Calculated properties

| Formula | Space group | Method | Remark | Formation energy [eV per atom] |
|---|---|---|---|---|
| monoclinic Nb₃VCo₂Si₄ | C2, monoclinic | N12 | - | -0.85 |
| rhombohedral ScHf₂Ru₉ | R3̄m, rhombohedral | DFT (r2SCAN) | - | -0.18 |
| monoclinic Hf₄ZrVN₄ | Cm, monoclinic | DFT (r2SCAN) | - | -1.48 |
| K2CaCl4 | I4/mmm | hybrid DFT (HSE06) | - | -2.25 |
| orthorhombic Nb₃P₄ | Immm, orthorhombic | optB86b-vdW | - | -0.26 |
| rhombohedral CrCdO₂ | R3̄m, rhombohedral | DFT (r2SCAN) | - | -1.73 |
| hexagonal Co₇Ir | P6̄m2, hexagonal | BEEF-vdW | doubtful: it includes the strain energy of another functional's geometry | 0.02 |
| CsMnOSe | P4/nmm | BEEF-vdW | not the ground state | -0.50 |
| tetragonal In₄PAsSb₂ | I4̄2m, tetragonal | LAK | doubtful: it includes the strain energy of another functional's geometry | -0.35 |
| orthorhombic VAg₂ | Immm, orthorhombic | hybrid DFT (HSE06) | not the ground state; doubtful | 0.53 |
| trigonal Zr₂Nb₂CN | P3m1, trigonal | DFT (r2SCAN) | - | -0.91 |
| VSn2PtS8 | P2/m | rev-vdW-DF2 | - | -0.55 |
| tetragonal Ru₄PtGa₅ | P4/mmm, tetragonal | r²SCAN+SOC | - | -0.39 |
| Ba2BiSbO6 | R-3 | DFT (PBEsol) | - | -2.17 |
| Mo2Rh3Co3 | Amm2 | DFT (PBEsol) | - | -0.14 |
| orthorhombic YAg₄Ga | Cmmm, orthorhombic | DFT (PBEsol) | - | -0.23 |
| monoclinic Sr₂Zn₂InGa₅ | C2, monoclinic | DFT (PBEsol) | - | -0.40 |
| monoclinic Cu₃AuPd₆ | C2, monoclinic | SevenNet-l3i5 (machine-learned potential) | - | -0.09 |
| orthorhombic CoRuAgCu | Pmm2, orthorhombic | rMS-RPBEl | doubtful: it includes the strain energy of another functional's geometry | 0.39 |
| tetragonal Hg₂Pb₃S₄Se | I4̄m2, tetragonal | MACE-MPA-0 (machine-learned potential) | - | -0.25 |
| orthorhombic La₃ScTi₅Ga₆ | F222, orthorhombic | DFT (PBEsol) | - | -0.39 |
| monoclinic La₂RhPdB₂N₂ | C2, monoclinic | DFT (r2SCAN) | - | -1.20 |
| K2AuLiTe2 | C2/m | PET-OMat-S (machine-learned potential) | - | -0.84 |
| trigonal Al₃NiRh | P3m1, trigonal | hybrid DFT (HSE06) | - | -0.84 |